| Compound | Space group | Case | Functional | Remark | Cd 3d core-level shift with respect to Cd_In in the -1 charge state [eV] | Cd 3d initial-state CLS vs. Cd_In (q = -1) [eV] | Final-state component of the Cd 3d CLS (vs. Cd_In with q = -1) [eV] |
|---|---|---|---|---|---|---|---|
| zinc-blende InP | F-43m | Cd on In's site next to P on In's site, charge -1, atom: Cd with 4 P at 2.53 to 2.63 Å, part of the defect | r2SCAN ΔSCF | such values missed their lab check, which had only other elements; one k-point can split like atoms by about 0.3 eV | 0.17 | 0.17 | 0.00 |